{"compound": "NiSi(010) surface step CH₃CNCH₃(ad) → CH₃CNCH₂(ad) + H(ad) (Ni/Si-terminated, cell edges b < a < c)", "method": "r2SCAN+rVV10//rev-vdW-DF2", "remark": "the same calculation in rev-vdW-DF2 missed its lab check", "reaction barrier measured from the adsorbed reactant [eV]": 0.86}
{"compound": "diamond-cubic Ge", "system": "complex of substitutional S and a Ge vacancy, at the measured lattice, charge +1, spin 1/2, about Cs symmetry, nucleus: Ge with 4 Ge at 2.45 to 2.46 Å, 4.16 Å from the atom with the most spin", "method": "DD-PBE0 on HSE06 geometries", "remark": "probably depends on the cell's size; sensitive to the k-mesh; rough, as it's sensitive to the k-mesh; the isotropic part lacks core polarization", "a_iso(⁷³Ge) [MHz]": -5.07, "uniaxial part (A∥ − A_iso)/2 of the Ge-73 hyperfine tensor [MHz]": -1.98}